First-principles data

* amorphous InGaZnO_x (In/Ga/Zn molar ratio 1/4/1), Ga atom (bonded to 5 O at 1.87 to 2.09 Å), defect-free, quenched sample 2: DFT (r2SCAN) (remark: such values missed their lab check; a learned potential made the glass) NQCC C_Q for Ga-71 17.1 MHz, electric-field-gradient (EFG) asymmetry η 0.65
* CaGa4 in I4/mmm, r2SCAN structure: HSE06 + Boltzmann transport with a constant mean free path (remark: the same calculation in r2SCAN missed its lab check; so anisotropic that a polycrystal's value can lie far from the mean) 295 K Hall concentration (unsigned, from the mean Hall coefficient) 1.23 ×10²² cm⁻³, μ_H/λ at 295 K (mean free path λ in nm) 2.38 cm² V⁻¹ s⁻¹
* β-Si3N4(0001) with NH2 and NH coverages of 6.0 and 6.0 nm⁻², band of the N-H stretch of weakly hydrogen-bonded NH bonded to two Si (mixed with the antisymmetric N-H stretch of NH2 bonded to Hf and Si; one mode per cell) at the reacting site after the step N-H* + Hf(NMe2)4 → N-Hf(NMe2)3* + HNMe2, 1.5 nm² cell: r2SCAN+rVV10 (remark: such values missed their lab check in r2SCAN+rVV10; the product may have lower forms) ω_harm 3520 cm^-1, harmonic vibrational frequency upon H-to-D isotopic substitution 2573 cm^-1
* ionizing electron collision that splits a free SnF molecule to give F + Sn⁺ + 2e: B2GP-PLYP-D3(BJ)//ωB97X-D3(BJ) (remark: not checked against measurements) thermochemical reaction threshold ΔE(0 K) 11.96 eV
* 4H-SiC (000-1) surface with all dangling bonds capped by H, reaction CH3(g) + H* → CH4(g) (abstraction by a radical) at a surface C atom, 0.98 nm² cell: transition-state theory on r2SCAN+rVV10 (remark: this method missed its lab check on barriers) log10 of the number of barrier crossings per second per free site from the gas at 1 Torr, 1100 °C 3.5, log10 of the number of barrier crossings per second per free site from the gas at 1 Torr, 1350 °C 3.8, log10 of the number of barrier crossings per second per free site from the gas at 1 Torr, 1600 °C 3.9
* α-cristobalite SiO2(101) surface with 2.4 trimethylsiloxy groups/nm² and 2.4 OH/nm², etch step (*O)Si(CH3)3 + HF(g) + HF(g) → *OH + HF(g) + SiF(CH3)3(g) (HF breaking the last Si-O back bond, with a second HF as the proton's relay), 1.63 nm² cell: ωB97M-V//r2SCAN+rVV10 with a CCSD(T) cluster correction (remark: r2SCAN+rVV10 missed its lab check on barriers; a higher saddle may lie on the way) E(TS) − E(adsorbed state) 1.64 eV, energy of the transition state relative to the isolated reactants 0.47 eV, E_a,rev (from the adsorbed products) 1.52 eV
* TiN(111) with a complete O monolayer at the would-be N positions and 1/3 ML of H bound to O, Cl atom (bonded to Ti of the surface) of adsorbed atomic Cl, coverage 1.08 per nm²: r2SCAN on r2SCAN+rVV10 geometries (remark: an idealized termination; a bond of the surface opens; the hole is probably overscreened in this small cell) net Bader charge of the core-ionized chlorine atom, core-hole charge included 0.00 e, Bader electrons gained by the adsorbate upon core-hole creation (overestimates the charge transfer) 0.40
* the reaction SiH2F* → SiHF* + H* on Rh(211): rev-vdW-DF2 (remark: not checked against measurements; a bond is so stretched that an adsorbate may be little more than its pieces) reaction energy relative to isolated adsorbed species, without coadsorbate interactions -0.77 eV
* single Cd atom on free-standing monolayer 1H-WSe2 with a single W vacancy: r2SCAN+rVV10 (remark: not checked against measurements; the atom falls into the opening, which then holds it; a hop in from further out wasn't calculated; leaving the opening costs more) through-layer migration barrier for an atom landing on the upper face, relative to its landing site 0.00 eV, energy barrier for penetration through the sheet from below, measured from the landing site 0.00 eV
* cyclo[C(CHCH3)CHCHCHCH](ads) → cyclo[C(CCH3)CHCHCHCH](ads) + H(ads) over Si-terminated CoSi2 (111): harmonic transition-state theory on optB88-vdW//rev-vdW-DF2 (remark: the same calculation in rev-vdW-DF2 missed its lab check on barriers) log10 k_f(200 °C) in s⁻¹ 5.8, log10 k_f(300 °C) in s⁻¹ 7.0, log10 k_f(400 °C) in s⁻¹ 8.0, log₁₀(k_−1/s⁻¹), reverse step, per site with θ = 1 for each reacting adsorbate, T = 300 °C 10.2, base-10 logarithm of the reactive sticking coefficient at 300 °C 0.0
* TiN(001)/HfO2(010)/TiN(001) heterostructure with HfO2 in the monoclinic phase, Hf atom (bonded to 3 O at 1.92 to 2.04 Å and 1 N at 1.95 Å; bonded to the added N; 3.0 Å into the monoclinic HfO2(010) from the electrode's outer plane) at N on O's site (2.1 Å into the monoclinic HfO2(010) from the electrode's outer plane) in a stack: r2SCAN ΔSCF (remark: atoms' shifts narrowly missed their lab check; one small model of the interface; the stack has a lower, rebuilt form; includes a wider rearrangement of the stack; atoms move off their sites; a final state screened by an electron from the metal, up to 1 eV under the poorly screened one; the oxide's binding energies are probably too high) Hf 4f core-level shift relative to the free HfF4 molecule (solid BE from E_F, molecular BE from E_vac) -8.91 eV
* reaction Ru(EtCp)2(g) + 3/2 SiH3Cl(g) → RuSi(s) + 2 cyclo[C(CHCH3)CHCHCHCH](g) + 1/2 SiHCl3(g) + 3 H2(g): r2SCAN+rVV10//rev-vdW-DF2 (remark: this method missed its lab check, putting depositions too far uphill) electronic contribution to the reaction energy 1.25 eV, Gibbs free energy of reaction at 200 °C and 1 bar partial pressure of each gas -1.15 eV, Gibbs free energy of reaction at 300 °C and 1 bar partial pressure of each gas -1.58 eV, Gibbs free energy of reaction at 400 °C and 1 bar partial pressure of each gas -2.00 eV
* HCOOH adsorbed on Ir(211): RPBE//rev-vdW-DF2 (remark: the same calculation in rev-vdW-DF2 missed its lab check) binding energy to the surface (negative if bound) -0.47 eV, formation energy referenced to gas-phase H2O, CH4 and H2 1.66 eV
* monoclinic ZrO2 in P21/c, La on Zr's site, charge 0, spin 1/2, about C1 symmetry, nucleus: Zr with 7 O at 2.01 to 2.34 Å, 2.12 Å from the atom with the most spin: hybrid DFT (HSE06) (remark: a lower, rearranged state exists; the isotropic part is numerically unsure by about 3 MHz; the isotropic part lacks core polarization) smallest-magnitude principal value of the ⁹¹Zr hyperfine tensor 13.5 MHz, A(⁹¹Zr) principal value (middle in magnitude) 16.0 MHz, largest-magnitude principal value of the ⁹¹Zr hyperfine tensor 17.6 MHz
* CuInY in P-62m, r2SCAN structure: hybrid DFT (HSE06) average Fermi velocity 6.56 ×10⁵ m/s
* H transfer to the surface (SiH4* → SiH3* + H*) on the Si-terminated (112) slab of tetragonal MoSi2 with a preadsorbed F layer of 14.5 atoms nm⁻², 1.24 nm² cell: harmonic transition-state theory on rev-vdW-DF2 (remark: this method missed its lab check on clean surfaces' barriers; the layer has a lower arrangement that the search missed; the barrier may be too high, as the path starts above the reactants' lowest state; the saddle has no imaginary mode on a rigid slab; the surface itself rearranges; the layer rearranges into a higher form than its reference, and a lower one may exist; may include a further rebuilding of the surface) log10 of the reactive sticking coefficient at 300 °C, neglecting site blocking by the layer -11.7